{"formula": "Ga vacancy (V_Ga) near the heterojunction of pseudomorphic Al₀.₂₅Ga₀.₇₅N with GaN(0001)", "case": "4.2 Å deep in GaN from interface 2, the N-polar (000-1) face of GaN in contact with Al₀.₂₅Ga₀.₇₅N, 4-fold N coordinated", "xc": "HISS", "remark": "one site in one model; a broken-symmetry spin state; the same calculation in HSE06 missed its lab check", "effective U for charge state 0 [eV]": 0.45}
{"formula": "reaction Ru(Me-amd)2(CO)2* → Ru(Me-amd)2(CO)* + CO* on Ru(10-15) precovered with 5.9 CH3 per nm²", "case": "1.69 nm² cell, Me-amd: N,N'-dimethylacetamidinate", "xc": "harmonic transition-state theory on rev-vdW-DF2", "remark": "this method missed its lab check on clean surfaces' barriers; the layer rearranges into a higher form than its reference, and a lower one may exist; the saddle has no imaginary mode on a rigid slab; the search may have missed a lower arrangement of the layer; may be too fast, as any rise to the separated fragments isn't counted", "log₁₀ of the forward rate constant k_f (s⁻¹) at 200 °C": 8.4, "log₁₀ of the forward rate constant k_f (s⁻¹) at 300 °C": 9.2, "log₁₀ of the forward rate constant k_f (s⁻¹) at 400 °C": 9.8}
{"formula": "α-cristobalite SiO₂(101) surface with 4.9 F atoms per nm²", "case": "C atom (in C6H18N3Zr; bonded to 3 H and N; one of 6 alike) of reacted Zr(NMe2)4 (split into C6H18FN3Zr (with F from the slab, on O and Si) and C2H6N (on Si)), 0.61 nm⁻² coverage", "xc": "r²SCAN ΔSCF on r²SCAN+rVV10 geometries", "remark": "not checked against measurements; other products may be lower", "C 1s chemical shift relative to C bonded to 3 H and N in gaseous tetrakis(dimethylamido)zirconium, averaged over 8 such atoms [eV]": 1.15, "initial-state part of the C 1s shift (relative to C bonded to 3 H and N in gaseous Zr(NMe2)4, a mean over 8 such atoms) [eV]": 1.74, "relaxation (final-state) contribution to the C 1s core-level shift relative to C bonded to 3 H and N in gaseous Zr[N(CH3)2]4, mean over 8 such atoms [eV]": -0.59}
{"formula": "transition state for conversion of SiHCl₂CH₃ and HCl into SiHCl₃ and CH₄ by homogeneous vapor-phase protonolysis", "case": "singlet PES", "xc": "ωB97X-D3(BJ)", "magnitude of the imaginary vibrational frequency [1/cm]": 585, "r(Si–H) for the extra bond linking the two reactants [Å]": 1.79, "Mayer bond order for the additional inter-reactant Si-H bond": 0.17, "sum of Hirshfeld atomic charges Σq over the fragment from reactant 1 [e]": 0.19}
{"formula": "ZrSiO4", "sg": "I41/amd", "case": "F on O's site, net spin 0 μB at charge +1 and 1 μB at charge 0", "xc": "DD-r²SCAN", "remark": "one charge is never the lowest (negative U); the carrier changes its orbital on the way; such barriers missed their lab check, and real ones can be far lower", "Marcus activation energy for electron capture by the defect in charge state +1 [eV]": 0.02}
{"formula": "gas-phase dissociation MnCp(CO)2(CNMe)⁺ → Mn(CO)2(CNMe) + Cp⁺", "case": "CNMe: methyl isocyanide", "xc": "ωB97M-V//ωB97X-D3(BJ)", "remark": "not checked against measurements; the double hybrid and the other functionals disagree", "ΔE of dissociation at 0 K [eV]": 6.32}
{"formula": "zinc-blende ZnSe", "sg": "F-43m", "case": "P on Se's site, charge -1, atom: Se with 4 Zn at 2.44 to 2.50 Å, 4.0 Å from the defect", "xc": "PBEsol ΔSCF on r²SCAN geometries", "remark": "such values missed their lab check, which had only other elements", "Se 3d BE shift vs. pristine crystal [eV]": -0.38}
{"formula": "diamond (C)", "case": "Mg_C–N_C complex, charge +1, spin 1, about C3v symmetry, nucleus: C with 3 C at 1.48 to 1.49 Å and 1 Mg at 1.87 Å, with the most spin, mean of 3 alike", "xc": "r²SCAN on HSE06 geometries", "atomic spin population (Voronoi partitioning) [electrons]": 0.385}
{"formula": "SiH(OSiH₃)₂-SiH₃ as a cluster model of native oxide on Si, Si-Si bond oxidized by H₂O₂(aq) with HCl(aq)", "case": "3 additional explicit water molecules, 1 M preassociated etchant, single-step oxidation", "xc": "B3LYP-D4/C-PCM", "remark": "this method missed its lab check", "Gibbs free energy at 25 °C of the upper point relative to the lower point (points taken from the ωB97M-V barrier) [kJ mol⁻¹]": 107.6}
{"formula": "MgO", "sg": "Fm-3m", "case": "Ga on Mg's site next to a vacancy of Mg, charge +2, spin 3/2, about C2v symmetry, nucleus: O with 6 Mg at 2.07 to 2.16 Å, 2.93 Å from the atom with the most spin, mean of 4 alike", "xc": "HSE06", "p-orbital spin population in the atom's PAW sphere [electrons]": 0.029}
{"formula": "monoclinic HfO2", "sg": "P21/c", "case": "S on O's site next to interstitial Cu, charge +2, spin 1/2, on the O site with 3 Hf at a mean 2.08 Å, about C1 symmetry, nucleus: Cu with 3 O at 1.91 to 1.95 Å, 1 S at 2.25 Å and 2 Hf at 2.60 to 2.61 Å, part of the defect and with the most spin", "xc": "HSE06", "remark": "transition-metal guests' couplings missed their lab check; much of the isotropic part may be the PAW potential's error; the orbital term is left out, and may be large", "Fermi contact contribution to the ⁶³Cu hyperfine coupling [MHz]": -372}
{"formula": "amorphous indium-zinc oxide (1:2 In:Zn)", "case": "Zn atom (bonded to 4 O; to 3 O without the defect; 4.00 Å from the defect) at an O vacancy (charge +2; the missing O was bonded to 2 In and 2 Zn; nearest metals In at 2.4 Å, Zn at 2.5 Å, Zn at 2.7 Å, In at 2.8 Å and Zn at 2.9 Å)", "xc": "r2SCAN", "remark": "not checked against measurements; a learned potential made the glass; includes a lasting rearrangement of the glass; without the cell's charged background, about 0.2 eV higher per unit of positive charge; with the core hole its sign may differ", "initial-state Zn 1s core-level binding energy shift relative to the Zn average in the defect-free film [eV]": 0.13, "ΔE_B(Zn 1s, initial state) with respect to the same site in the defect-free cell [eV]": -0.31}
{"formula": "amorphous SiO2 on amorphous InGaZnO4", "case": "Ga atom (bonded to 4 O at 1.81 to 1.90 Å; 4.0 Å from the defect's centre; 3.0 Å into the amorphous InGaZnO4 from the interface) at an O vacancy with added H (charge +3; 3.0 Å into the amorphous InGaZnO4 from the interface) in a stack", "xc": "HSE06 ΔSCF", "remark": "atoms' shifts narrowly missed their lab check; one small model of the interface; includes a wider rearrangement of the stack; an unsure alignment; atoms move off their sites; the passivant doesn't stay bonded at the defect", "E_B(Ga 2p, with defect) − E_B(Ga 2p, same atom without defect) [eV]": 0.03}
{"formula": "H at an interstitial site in a-InGaZnO₄", "case": "realization no. 4 of the 168-atom cell", "xc": "HSE06 (relaxed in HSE06) + transition-state theory with r²SCAN prefactors", "remark": "a learned potential made the glass; the activation energy is too high, to judge by measurements", "log10 of the frequency factor D_0 for diffusion in cm²/s, charge +1, 100–400 °C": -0.6}
{"formula": "reaction HCOOH* → HCO* + OH* on Mo(110) precovered with 1.1 PhMe per nm²", "case": "surface cell area 1.75 nm²", "xc": "r²SCAN+rVV10//rev-vdW-DF2", "remark": "the same calculation in rev-vdW-DF2 missed its lab check on clean surfaces' barriers; any barrier to entering the layer is left out", "apparent activation energy relative to the gas-phase reactant [eV]": -1.60}
{"formula": "monoclinic HfO₂(001) sandwiched between Ti₃AlC(001) electrodes", "case": "C atom (bonded to 6 Ti at 2.03 to 2.16 Å; 4.1 Å from the defect's centre; 2.0 Å into the electrode from the electrode's outer plane) at N on C's site (2.1 Å into the electrode from the electrode's outer plane) in a stack", "xc": "PBEsol ΔSCF on r²SCAN geometries", "remark": "atoms' shifts narrowly missed their lab check; one small model of the interface; the stack's own moments are left out", "E_B(C 1s, with defect) − E_B(C 1s, same atom without defect) [eV]": 0.02, "initial-state contribution to the C 1s core-level shift relative to the same atom without the defect [eV]": 0.02, "final-state contribution to the C 1s core-level shift relative to the same atom without the defect [eV]": 0.00}
{"formula": "baddeleyite (ZrO₂)", "case": "Cl_O–V_O complex, charge -1, on the O site with 3 Zr at 2.05 to 2.16 Å, atom: Zr with 5 O at 2.13 to 2.34 Å and 1 Cl at 2.43 Å, 2.1 Å from the defect", "xc": "r²SCAN ΔSCF", "remark": "such values missed their lab check, which had only other elements", "initial-state contribution to the Zr 3d core-level shift relative to the perfect crystal [eV]": -1.53}
{"formula": "wurtzite ZnO", "case": "Ag_Zn–V_Zn complex, charge 0, spin 1/2, about Cs symmetry, nucleus: Zn with 4 O at 1.96 to 1.98 Å, 4.39 Å from the atom with the most spin, mean of 2 alike", "xc": "r²SCAN on HSE06 geometries", "remark": "the sign means little, as η is near 1", "⁶⁷Zn electric quadrupole coupling e²qQ/h [MHz]": -2.63}
{"formula": "zinc blende SiGe", "sg": "F-43m", "case": "Mnᵢ center, an ordered alloy, charge 0, spin 3/2, about C3v symmetry, nucleus: Si with 4 Ge at 2.40 Å, 9.91 Å from the atom with the most spin, mean of 3 alike", "xc": "HSE06", "remark": "the ground state is unsure; the isotropic part lacks core polarization", "eigenvalue of A(²⁹Si) closest to zero [MHz]": 3.53, "²⁹Si A-tensor principal component of second-largest magnitude [MHz]": 3.56, "largest-magnitude principal value of the ²⁹Si hyperfine tensor [MHz]": 3.81}
{"formula": "vapor-phase ligand metathesis of TiH₂Br₂ with AlH₃ giving TiH₃Br and AlH₂Br", "xc": "collision-limit rate theory on r²SCAN-D4//ωB97X-D3(BJ)", "remark": "not checked against measurements; no saddle was found, and the real rate may be far lower; the pair may lose H2 instead; one step's saddle wasn't found in DFT; the pair may be trapped as a complex", "log10 rate constant (upper bound, cm3 molecule-1 s-1, 100 °C, high-P limit)": -16.3, "log10 rate constant (upper bound, cm3 molecule-1 s-1, 200 °C, high-P limit)": -14.7, "log10 rate constant (upper bound, cm3 molecule-1 s-1, 300 °C, high-P limit)": -13.6, "log10 rate constant (upper bound, cm3 molecule-1 s-1, 400 °C, high-P limit)": -12.8}
{"formula": "HfSiO₄", "sg": "I4₁/amd", "case": "F_O–V_O complex, charge -1, atom: F with 2 Hf at 2.06 to 2.21 Å, 1 O at 2.38 Å and 1 Si at 2.59 Å, part of the defect", "xc": "HSE06 ΔSCF on r²SCAN geometries", "remark": "such values missed their lab check, which had only other elements", "F 1s core-level binding energy shift relative to substitutional F on the O site in charge state +1 [eV]": -3.63}
{"formula": "one Pb atom on free-standing monolayer 1T-SnS2 with two S vacancies, one in each face and as close as they can be", "xc": "rev-vdW-DF2 on r²SCAN+rVV10 geometries", "remark": "not checked against measurements; a trap on the path costs more to leave", "E_b for penetration through the sheet, from the landing site [eV]": 1.14}
{"formula": "amorphous gallium-zinc oxide (1:5 Ga:Zn)", "case": "O atom (neighbours Ga at 1.84 Å (which has 4 O), Ga at 1.88 Å (4 O), Ga at 1.97 Å (3 O); 3.52 Å from the defect) at an O vacancy (charge 0; the missing O was bonded to 1 Ga and 3 Zn; nearest metals Ga at 1.6 Å, Zn at 1.7 Å, Zn at 2.6 Å, Zn at 2.8 Å and Ga at 3.2 Å), 1 eV broadening applied, energy calibrant: measured ZnO peak", "xc": "LAK with a full core hole on r²SCAN geometries", "remark": "not checked against measurements; a learned potential made the glass", "X-ray absorption cross-section σ at O K-edge peak 1 of 3 [Mb]": 0.97, "O K-edge XAS intensity at the top of peak 2 of 3 (as a cross section) [Mb]": 1.12, "absolute height of the 3rd of 3 oxygen K-edge absorption peaks [Mb]": 0.68}
{"formula": "Al/Ru-terminated RuAl(110) with one Ru atom in the outermost plane replaced by Zn", "xc": "r²SCAN+rVV10 on rescaled rev-vdW-DF2 geometries", "remark": "the same calculation in rev-vdW-DF2 missed its lab check on pure metals; the slab may have a lower magnetic state", "Zn-for-Ru substitution energy vs. solid zinc and ruthenium [eV]": -0.66, "segregation energy E_seg with respect to the same type of site at a depth of 4.2 Å (negative if this site is favoured) [eV]": -1.12}
{"formula": "beta-Ga₂O₃", "sg": "C2/m", "case": "Si_Ga–Oᵢ complex, charge -1, at a 4-fold site of Ga, C1 symmetry, atom: the defect's Si, with 5 O as neighbours", "xc": "r2SCAN", "remark": "the structure may be metastable in r2SCAN", "largest principal self-force constant with all other atoms frozen [eV/Å²]": 37.2, "on-site force constant along the intermediate principal axis (all other atoms fixed) [eV/Å²]": 34.0, "on-site force constant along the softest direction (all other atoms fixed) [eV/Å²]": 28.7}
{"formula": "interstitial F at the (11-21) twin boundary in WC-type TaN", "case": "one solute atom per 0.66 nm²", "xc": "PBEsol", "remark": "not checked against measurements", "ΔE_seg for the preferred segregation site, vs an interstitial site in bulk TaN (<0 = bound) [eV]": -1.32}
{"formula": "excess La atom in non-crystalline NbN", "case": "geometry-optimized from the largest cavities, site average", "xc": "r2SCAN", "remark": "a learned potential made the glass", "La Bader charge in the transition state for the lowest-barrier migration hop [e]": 1.50, "QTAIM atomic volume of La at the saddle point of the hop with the smallest migration barrier [Å3]": 19.1, "magnetic moment of La at the saddle point of the lowest-barrier hop [μ_B]": 0, "minimum La–neighbour separation at the saddle point of the most facile hop [Å]": 2.44}
{"formula": "(OH + H)/Ge(100)-(2×1) (one pair per dimer, all OH on one side of the row)", "case": "C atom (in C5H2F6O2; bonded to O and 2 C, and to O of the surface) of reacted hexafluoroacetylacetone (enol) (turned into C5H3F6O3 (with OH from the slab, on Ge)), 0.78 nm⁻² coverage", "xc": "r²SCAN on r²SCAN+rVV10 geometries", "remark": "other products may be lower", "Bader charge on C in the ground state [e]": 1.15, "net Bader charge of the core-ionized carbon atom, core-hole charge included [e]": 0.00, "increase in the adsorbate's Bader electron population with the core hole (an overestimate of the charge transfer)": 0.70}
{"formula": "amorphous indium niobium oxide (In:Nb = 5:1 in atomic ratio) with interstitial hydrogen", "case": "in charge state -1, bonded as H–O(In)2 with O–In distances 2.13, 2.17 Å, next O 1.86 Å from H", "xc": "r2SCAN", "remark": "a learned potential made the glass; this method's wavenumbers just missed their lab check", "O-H stretching vibration wavenumber without anharmonic correction [1/cm]": 3485, "O–H distance [Å]": 0.975, "Bader charge on H [e]": 0.58}
{"formula": "gallium nitride GaN", "sg": "P6₃mc", "case": "recoiling Ga atom, wurtzite, PKA bonded to 4 N, 192-atom supercell at 0 K, recoil along [-0.7 1 -0.3 0.12], 50° from the nearest bond direction, impact parameter 0.8 Å to the Ga atom 3.1 Å ahead, single trajectory at 35.7 eV recoil energy", "xc": "r²SCAN molecular dynamics", "recoil atom displacement after 5.66 fs [Å]": 0.56, "recoil atom displacement after 7.95 fs [Å]": 0.77, "recoil atom displacement after 11.46 fs [Å]": 1.09, "recoil atom displacement after 17.65 fs [Å]": 1.62, "recoil atom displacement after 26.18 fs [Å]": 2.17, "recoil atom displacement after 38.89 fs [Å]": 2.71}
{"formula": "theta-Al₂O₃", "sg": "C2/m", "case": "V_Al center, Al site with O coordination number 4 and average bond distance 1.77 Å, supercell moment 2 μB for charge -1, 1 μB for charge -2, metastable atomic arrangement for charge -2", "xc": "HSE06", "remark": "such values missed their lab check", "relaxation energy in charge state -1, from the equilibrium geometry of charge state -2 [eV]": 1.38, "dimensionless Huang–Rhys coupling constant S for the defect relaxing in charge state -1 from its charge -2 geometry": 20, "ħΩ (charge -1, -1/-2 configuration coordinate) [meV]": 60, "relaxation energy in charge state -2, from the equilibrium geometry of charge state -1 [eV]": 1.28, "dimensionless Huang–Rhys coupling constant S for the defect relaxing in charge state -2 from its charge -1 geometry": 18, "ħΩ (charge -2, -1/-2 configuration coordinate) [meV]": 65}
{"formula": "clean GaAs(110) surface", "case": "N atom (bonded to 2 C and Si) of intact adsorbed SiMe2(NMe2)2, 0.74 nm⁻² coverage", "xc": "r²SCAN+rVV10", "r(N-C) [Å]": 1.45, "r(N-Si) [Å]": 1.70, "vertical distance above the highest heavy atom of the adsorbate-free surface [Å]": 3.1}